{"formula": "sinoite (Si2ON2)", "case": "point defect Na_Si", "xc": "r²SCAN with HSE06 band edges + a polaron self-interaction correction", "remark": "an unsure finite-size correction", "ZPL position for electron capture by a center of charge -2 [eV]": 3.08, "E_rel (e⁻ capture at q = -2) [eV]": 0.98, "⟨ħω⟩ (e⁻ capture, initial q = -2) [meV]": 99, "HR factor S, lower limit (e⁻ capture, charge state -2)": 9.9, "classical NMP barrier (e⁻ capture, initial charge state -2) [eV]": 1.13, "300 K emission peak width (FWHM) for capture of a CBM electron by the -2 charge state [eV]": 0.75}
{"formula": "cubic SrTiO3", "sg": "Pm-3m", "case": "interstitial Mo", "xc": "r²SCAN with HSE06 band edges", "remark": "a lower state may be missing; an unsure finite-size correction", "no-phonon line energy for hole trapping by the defect in charge state +5 [eV]": 1.67, "dFC (hole capture, initial charge state +5) [eV]": 0.56, "mean phonon energy Eph for capture of a hole by the +5 charge state [meV]": 63, "Huang–Rhys factor (lower bound) for hole capture in the +5 charge state": 9.0, "classical barrier height Eb for nonradiative h⁺ capture at q = +5 [eV]": 0.55, "emission FWHM at 300 K for hole capture in charge state +5 [eV]": 0.48}
{"formula": "t-HfO2", "case": "point defect Mo_i", "xc": "DD-RSH-CAM", "remark": "a lower state may be missing; this method missed its lab check on levels", "ZPL position for electron capture by a center of charge +3 [eV]": 3.85, "E_rel (e⁻ capture at q = +3) [eV]": 1.08, "⟨ħω⟩ (e⁻ capture, initial q = +3) [meV]": 63, "HR factor S, lower limit (e⁻ capture, charge state +3)": 17.2, "classical NMP barrier (e⁻ capture, initial charge state +3) [eV]": 1.78, "Eem (radiative e⁻ capture, initial charge +3) [eV]": 2.77}
{"formula": "zinc-blende BP", "sg": "F-43m", "case": "Ni on B's site", "xc": "HSE06 hybrid DFT", "remark": "this method missed its lab check on levels", "no-phonon line energy for hole trapping by the defect in charge state -1 [eV]": 1.12, "dFC (hole capture, initial charge state -1) [eV]": 0.12, "mean phonon energy Eph for capture of a hole by the -1 charge state [meV]": 81, "Huang–Rhys factor (lower bound) for hole capture in the -1 charge state": 1.5, "classical barrier height Eb for nonradiative h⁺ capture at q = -1 [eV]": 2.10, "PL peak position for radiative hole capture by the -1 charge state [eV]": 1.00}
{"formula": "Pb2ZrTiO6", "sg": "R3m", "case": "point defect Cr_i", "xc": "r²SCAN with HSE06 band edges", "remark": "a lower state may be missing", "no-phonon line energy for hole trapping by the defect in charge state +2 [eV]": 1.94, "dFC (hole capture, initial charge state +2) [eV]": 0.53, "mean phonon energy Eph for capture of a hole by the +2 charge state [meV]": 52, "classical barrier height Eb for nonradiative h⁺ capture at q = +2 [eV]": 0.93, "emission FWHM at 300 K for hole capture in charge state +2 [eV]": 0.45}
{"formula": "α-quartz SiO2", "case": "point defect Sc_Si", "xc": "DD-RSH-CAM", "remark": "this method missed its lab check on levels", "ZPL position for electron capture by a center of charge 0 [eV]": 7.22, "E_rel (e⁻ capture at q = 0) [eV]": 1.78, "⟨ħω⟩ (e⁻ capture, initial q = 0) [meV]": 87, "HR factor S, lower limit (e⁻ capture, charge state 0)": 20.4, "classical NMP barrier (e⁻ capture, initial charge state 0) [eV]": 4.17, "Eem (radiative e⁻ capture, initial charge 0) [eV]": 5.44}
{"formula": "wurtzite GaN", "sg": "P63mc", "case": "Ba on Ga's site", "xc": "DD-RSH-CAM", "remark": "this method missed its lab check on levels", "ZPL position for electron capture by a center of charge 0 [eV]": 2.16, "E_rel (e⁻ capture at q = 0) [eV]": 0.75, "⟨ħω⟩ (e⁻ capture, initial q = 0) [meV]": 52, "HR factor S, lower limit (e⁻ capture, charge state 0)": 14.6, "classical NMP barrier (e⁻ capture, initial charge state 0) [eV]": 0.65, "Eem (radiative e⁻ capture, initial charge 0) [eV]": 1.40}
{"formula": "zinc-blende Ge0.5Si0.5", "case": "point defect Nb_Si", "xc": "DD-RSH-CAM", "no-phonon line energy for hole trapping by the defect in charge state -1 [eV]": 0.51}
{"formula": "4H-SiC", "case": "point defect Rh_Si, at the 2b Wyckoff position with 4 C nearest neighbours, average distance 1.89 Å", "xc": "r²SCAN with HSE06 band edges", "no-phonon line energy for hole trapping by the defect in charge state 0 [eV]": 1.76, "dFC (hole capture, initial charge state 0) [eV]": 0.27, "mean phonon energy Eph for capture of a hole by the 0 charge state [meV]": 83, "Huang–Rhys factor (lower bound) for hole capture in the 0 charge state": 3.3, "classical barrier height Eb for nonradiative h⁺ capture at q = 0 [eV]": 2.01, "emission FWHM at 300 K for hole capture in charge state 0 [eV]": 0.37}
{"formula": "2H-WSe2", "case": "point defect Cr_i", "xc": "DD-RSH-CAM", "remark": "a lower state may be missing; a less sure level; a charge may not be stable; this method missed its lab check on levels", "ZPL position for electron capture by a center of charge +2 [eV]": 1.26, "E_rel (e⁻ capture at q = +2) [eV]": 0.06, "Eem (radiative e⁻ capture, initial charge +2) [eV]": 1.20, "300 K emission peak width (FWHM) for capture of a CBM electron by the +2 charge state [eV]": 0.13}
{"formula": "ZnInGaO4", "sg": "R3m", "case": "point defect Sb_Zn", "xc": "r²SCAN with HSE06 band edges", "remark": "an unsure finite-size correction; a charge may not be stable", "no-phonon line energy for hole trapping by the defect in charge state +2 [eV]": 2.21, "dFC (hole capture, initial charge state +2) [eV]": 0.95, "mean phonon energy Eph for capture of a hole by the +2 charge state [meV]": 67, "Huang–Rhys factor (lower bound) for hole capture in the +2 charge state": 14.1, "classical barrier height Eb for nonradiative h⁺ capture at q = +2 [eV]": 0.42, "emission FWHM at 300 K for hole capture in charge state +2 [eV]": 0.64}
{"formula": "cuprite Cu2O", "case": "point defect Ti_i", "xc": "r²SCAN with HSE06 band edges", "remark": "a lower state may be missing; a charge may not be stable; an unsure finite-size correction", "ZPL position for electron capture by a center of charge +3 [eV]": 1.76, "E_rel (e⁻ capture at q = +3) [eV]": 0.47, "⟨ħω⟩ (e⁻ capture, initial q = +3) [meV]": 12, "HR factor S, lower limit (e⁻ capture, charge state +3)": 38.7, "classical NMP barrier (e⁻ capture, initial charge state +3) [eV]": 0.89, "300 K emission peak width (FWHM) for capture of a CBM electron by the +3 charge state [eV]": 0.37}
{"formula": "CuAu-I Ga0.5Al0.5As", "case": "point defect Au_Al, alloy with ordered site occupancies", "xc": "HSE06 hybrid DFT", "no-phonon line energy for hole trapping by the defect in charge state -2 [eV]": 0.98, "dFC (hole capture, initial charge state -2) [eV]": 0.11, "mean phonon energy Eph for capture of a hole by the -2 charge state [meV]": 31, "Huang–Rhys factor (lower bound) for hole capture in the -2 charge state": 3.6, "classical barrier height Eb for nonradiative h⁺ capture at q = -2 [eV]": 1.69, "PL peak position for radiative hole capture by the -2 charge state [eV]": 0.87}
{"formula": "wurtzite BeO", "sg": "P6_3mc", "case": "point defect H_O", "xc": "r²SCAN with HSE06 band edges", "remark": "the carriers may be the host's own; this method missed its lab check on levels", "no-phonon line energy for hole trapping by the defect in charge state -1 [eV]": 6.96, "dFC (hole capture, initial charge state -1) [eV]": 2.71, "emission FWHM at 300 K for hole capture in charge state -1 [eV]": 1.15}
{"formula": "rutile SnO2", "case": "point defect W_i", "xc": "HSE06 hybrid DFT", "remark": "a lower state may be missing; a charge may not be stable; the guest may have taken a host atom's site; this method missed its lab check on levels", "ZPL position for electron capture by a center of charge +5 [eV]": 1.74, "E_rel (e⁻ capture at q = +5) [eV]": 0.94, "Eem (radiative e⁻ capture, initial charge +5) [eV]": 0.80, "300 K emission peak width (FWHM) for capture of a CBM electron by the +5 charge state [eV]": 0.53}
{"formula": "InAl7N8", "sg": "Cm", "case": "interstitial Cl, an ordered alloy", "xc": "HSE06 hybrid DFT", "remark": "a lower state may be missing; not converged with the cell's size; a charge may not be stable; this method missed its lab check on levels", "no-phonon line energy for hole trapping by the defect in charge state -1 [eV]": 3.15, "dFC (hole capture, initial charge state -1) [eV]": 0.93, "mean phonon energy Eph for capture of a hole by the -1 charge state [meV]": 66, "Huang–Rhys factor (lower bound) for hole capture in the -1 charge state": 14.2, "classical barrier height Eb for nonradiative h⁺ capture at q = -1 [eV]": 1.31, "PL peak position for radiative hole capture by the -1 charge state [eV]": 2.21}
{"formula": "alpha-SnO", "sg": "P4/nmm", "case": "point defect Ta_i", "xc": "HSE06 hybrid DFT", "remark": "an unsure finite-size correction; a lower state may be missing; a charge may not be stable; this method missed its lab check on levels", "no-phonon line energy for hole trapping by the defect in charge state +1 [eV]": 0.19}
{"formula": "beta-Si3N4", "case": "point defect Nb_Si", "xc": "DD-RSH-CAM", "remark": "this method missed its lab check on levels", "ZPL position for electron capture by a center of charge +1 [eV]": 3.79, "E_rel (e⁻ capture at q = +1) [eV]": 0.74, "⟨ħω⟩ (e⁻ capture, initial q = +1) [meV]": 115, "HR factor S, lower limit (e⁻ capture, charge state +1)": 6.4, "classical NMP barrier (e⁻ capture, initial charge state +1) [eV]": 3.17, "Eem (radiative e⁻ capture, initial charge +1) [eV]": 3.06}
{"formula": "rhombohedral BaTiO3", "case": "point defect Cu_Ba", "xc": "r²SCAN with HSE06 band edges", "remark": "this method missed its lab check on levels", "ZPL position for electron capture by a center of charge +1 [eV]": 2.39, "E_rel (e⁻ capture at q = +1) [eV]": 0.97, "⟨ħω⟩ (e⁻ capture, initial q = +1) [meV]": 69, "HR factor S, lower limit (e⁻ capture, charge state +1)": 14.1, "classical NMP barrier (e⁻ capture, initial charge state +1) [eV]": 0.52, "300 K emission peak width (FWHM) for capture of a CBM electron by the +1 charge state [eV]": 0.65}
{"formula": "orthorhombic Ta3N5", "case": "point defect Mo_Ta, 8f Wyckoff site, 6 N neighbours, mean distance 2.09 Å", "xc": "r²SCAN with HSE06 band edges", "remark": "a charge may not be stable", "no-phonon line energy for hole trapping by the defect in charge state 0 [eV]": 1.77, "dFC (hole capture, initial charge state 0) [eV]": 0.46, "mean phonon energy Eph for capture of a hole by the 0 charge state [meV]": 72, "Huang–Rhys factor (lower bound) for hole capture in the 0 charge state": 6.4, "classical barrier height Eb for nonradiative h⁺ capture at q = 0 [eV]": 0.92, "emission FWHM at 300 K for hole capture in charge state 0 [eV]": 0.46}
{"formula": "macedonite (PbTiO3)", "case": "point defect Cu_Ti", "xc": "r²SCAN with HSE06 band edges", "remark": "this method missed its lab check on levels", "no-phonon line energy for hole trapping by the defect in charge state -3 [eV]": 2.08, "dFC (hole capture, initial charge state -3) [eV]": 0.85, "mean phonon energy Eph for capture of a hole by the -3 charge state [meV]": 53, "Huang–Rhys factor (lower bound) for hole capture in the -3 charge state": 16.1, "classical barrier height Eb for nonradiative h⁺ capture at q = -3 [eV]": 0.45, "emission FWHM at 300 K for hole capture in charge state -3 [eV]": 0.57}
{"formula": "MgO", "case": "point defect Pt_i", "xc": "r²SCAN with HSE06 band edges", "remark": "a lower state may be missing", "ZPL position for electron capture by a center of charge +1 [eV]": 3.75, "E_rel (e⁻ capture at q = +1) [eV]": 1.40, "⟨ħω⟩ (e⁻ capture, initial q = +1) [meV]": 64, "HR factor S, lower limit (e⁻ capture, charge state +1)": 21.8, "classical NMP barrier (e⁻ capture, initial charge state +1) [eV]": 0.99, "300 K emission peak width (FWHM) for capture of a CBM electron by the +1 charge state [eV]": 0.77}
{"formula": "GeAsSe", "sg": "Pnna", "case": "point defect Ni_i", "xc": "DD-RSH-CAM", "remark": "a lower state may be missing; this method missed its lab check on levels", "no-phonon line energy for hole trapping by the defect in charge state +1 [eV]": 1.27, "dFC (hole capture, initial charge state +1) [eV]": 0.20, "PL peak position for radiative hole capture by the +1 charge state [eV]": 1.07, "emission FWHM at 300 K for hole capture in charge state +1 [eV]": 0.24}
{"formula": "cubic In2O3", "case": "point defect Ir_In, substitutional site 8a, coordination number 6 with O ligands, mean bond length at the site 2.18 Å", "xc": "r²SCAN with HSE06 band edges", "remark": "a lower state may be missing", "no-phonon line energy for hole trapping by the defect in charge state +1 [eV]": 1.34, "dFC (hole capture, initial charge state +1) [eV]": 0.55, "mean phonon energy Eph for capture of a hole by the +1 charge state [meV]": 59, "Huang–Rhys factor (lower bound) for hole capture in the +1 charge state": 9.3, "classical barrier height Eb for nonradiative h⁺ capture at q = +1 [eV]": 0.29, "emission FWHM at 300 K for hole capture in charge state +1 [eV]": 0.47}
{"formula": "ordered Hf0.5Zr0.5O2", "sg": "Cmmm", "case": "point defect Mg_Zr", "xc": "DD-RSH-CAM", "ZPL position for electron capture by a center of charge -1 [eV]": 4.72, "E_rel (e⁻ capture at q = -1) [eV]": 1.76, "⟨ħω⟩ (e⁻ capture, initial q = -1) [meV]": 49, "HR factor S, lower limit (e⁻ capture, charge state -1)": 35.8, "classical NMP barrier (e⁻ capture, initial charge state -1) [eV]": 1.23, "Eem (radiative e⁻ capture, initial charge -1) [eV]": 2.95}
{"formula": "GaP", "case": "point defect Ta_Ga", "xc": "r²SCAN with HSE06 band edges", "ZPL position for electron capture by a center of charge +1 [eV]": 1.46, "E_rel (e⁻ capture at q = +1) [eV]": 0.14, "⟨ħω⟩ (e⁻ capture, initial q = +1) [meV]": 30, "HR factor S, lower limit (e⁻ capture, charge state +1)": 4.8, "classical NMP barrier (e⁻ capture, initial charge state +1) [eV]": 2.99, "300 K emission peak width (FWHM) for capture of a CBM electron by the +1 charge state [eV]": 0.21}
{"formula": "anatase (TiO2)", "case": "point defect Cu_Ti", "xc": "r²SCAN with HSE06 band edges", "remark": "this method missed its lab check on levels", "no-phonon line energy for hole trapping by the defect in charge state -2 [eV]": 1.98, "dFC (hole capture, initial charge state -2) [eV]": 0.86, "mean phonon energy Eph for capture of a hole by the -2 charge state [meV]": 46, "Huang–Rhys factor (lower bound) for hole capture in the -2 charge state": 18.9, "classical barrier height Eb for nonradiative h⁺ capture at q = -2 [eV]": 0.36, "emission FWHM at 300 K for hole capture in charge state -2 [eV]": 0.56}
{"formula": "tetragonal ZrO2", "case": "point defect Mn_Zr", "xc": "r²SCAN with HSE06 band edges", "remark": "this method missed its lab check on levels", "no-phonon line energy for hole trapping by the defect in charge state -2 [eV]": 2.96, "dFC (hole capture, initial charge state -2) [eV]": 1.27, "mean phonon energy Eph for capture of a hole by the -2 charge state [meV]": 44, "Huang–Rhys factor (lower bound) for hole capture in the -2 charge state": 28.7, "classical barrier height Eb for nonradiative h⁺ capture at q = -2 [eV]": 0.57, "emission FWHM at 300 K for hole capture in charge state -2 [eV]": 0.67}
{"formula": "B-Nb2O5", "sg": "C2/c", "case": "interstitial B", "xc": "r²SCAN with HSE06 band edges + a polaron self-interaction correction", "remark": "a lower state may be missing", "no-phonon line energy for hole trapping by the defect in charge state +2 [eV]": 3.33, "dFC (hole capture, initial charge state +2) [eV]": 0.69, "mean phonon energy Eph for capture of a hole by the +2 charge state [meV]": 93, "Huang–Rhys factor (lower bound) for hole capture in the +2 charge state": 7.4, "classical barrier height Eb for nonradiative h⁺ capture at q = +2 [eV]": 2.51, "emission FWHM at 300 K for hole capture in charge state +2 [eV]": 0.61}
{"formula": "C-type Y2O3", "case": "substitutional vanadium on the Y site, Wyckoff position 24d, coordinated by 6 O at an average distance of 2.28 Å", "xc": "DD-RSH-CAM", "remark": "this method missed its lab check on levels", "ZPL position for electron capture by a center of charge +1 [eV]": 4.11, "E_rel (e⁻ capture at q = +1) [eV]": 1.72, "⟨ħω⟩ (e⁻ capture, initial q = +1) [meV]": 75, "HR factor S, lower limit (e⁻ capture, charge state +1)": 22.9, "classical NMP barrier (e⁻ capture, initial charge state +1) [eV]": 0.83, "Eem (radiative e⁻ capture, initial charge +1) [eV]": 2.39}
{"formula": "FeSi-type RuSi", "sg": "P2_13", "case": "point defect Co_i", "xc": "r²SCAN with HSE06 band edges", "remark": "an unsure finite-size correction; a lower state may be missing; a charge may not be stable; this method missed its lab check on levels", "no-phonon line energy for hole trapping by the defect in charge state 0 [eV]": 0.48, "dFC (hole capture, initial charge state 0) [eV]": 0.05, "emission FWHM at 300 K for hole capture in charge state 0 [eV]": 0.12}
{"formula": "B-Ta2O5", "sg": "C2/c", "case": "interstitial Au", "xc": "r²SCAN with HSE06 band edges", "remark": "a lower state may be missing", "ZPL position for electron capture by a center of charge +3 [eV]": 2.74, "E_rel (e⁻ capture at q = +3) [eV]": 1.27, "⟨ħω⟩ (e⁻ capture, initial q = +3) [meV]": 63, "HR factor S, lower limit (e⁻ capture, charge state +3)": 20.2, "classical NMP barrier (e⁻ capture, initial charge state +3) [eV]": 0.43, "300 K emission peak width (FWHM) for capture of a CBM electron by the +3 charge state [eV]": 0.73}